First-principles data

short-circuited metal-insulator-metal stack of Mo(110), monoclinic P21/c Hf0.5Zr0.5O2(001) and Mo(110), 8 cation planes thick, ordered alloy, clamped to the polar phase's lattice, twofold axis a along the polar phase's long axis, bcc Mo strained to fit the film, abrupt single-domain model, at the wider of its two interfaces
functional: r2SCAN+rVV10
remark: not checked against measurements
area-normalised count of contacts from film zirconium to electrode molybdenum: 13.9 per nm²
length of the shortest contact between zirconium in the film and molybdenum in the electrode: 3.01 Å
mean interfacial bond length between film Zr and electrode Mo: 3.47 Å